- scandium disilicate (P2₁/c): derived from first-order quasi-harmonic phonons in HSE06 (with r2SCAN's k-mesh correction) HSE06 thermoelastic relaxation strength Δ at room temperature 2.30 parts per thousand
- La₃Si₆N₁₁ (P4bm): derived from first-order quasi-harmonic phonons in HSE06 (with r2SCAN's k-mesh correction) HSE06 thermoelastic relaxation strength Δ at room temperature 1.97 parts per thousand
- Sc₃HfSi₄O₁₃N (C2/m): derived from first-order quasi-harmonic phonons in HSE06 (with r2SCAN's k-mesh correction) HSE06 thermoelastic relaxation strength Δ at room temperature 1.47 parts per thousand